- Sr4MgFe2O6S2 (P-4m2): r2SCAN bulk over shear modulus 1.72, longitudinal sound speed 6.01 km/s, transverse sound speed 3.44 km/s, mean sound speed 3.82 km/s, Debye temperature 450 K, minimum lattice thermal conductivity 1.1 W/(m K)
- MgHfRhZn (F-43m): r2SCAN (remark: metallic, and in good metals electrons carry most of the heat) bulk over shear modulus 2.61, longitudinal sound speed 4.59 km/s, transverse sound speed 2.31 km/s, mean sound speed 2.59 km/s, Debye temperature 303 K, minimum lattice thermal conductivity 0.79 W/(m K)
- Ca3Ga2GeSi (Imm2): r2SCAN (remark: metallic, and in good metals electrons carry most of the heat) bulk over shear modulus 1.32, longitudinal sound speed 5.49 km/s, transverse sound speed 3.37 km/s, mean sound speed 3.72 km/s, Debye temperature 385 K, minimum lattice thermal conductivity 0.82 W/(m K)
- Be3Mn4Ge3O12Se (P-43n): r2SCAN+U bulk over shear modulus 2.83, longitudinal sound speed 6.43 km/s, transverse sound speed 3.15 km/s, mean sound speed 3.54 km/s, Debye temperature 443 K, minimum lattice thermal conductivity 1.3 W/(m K)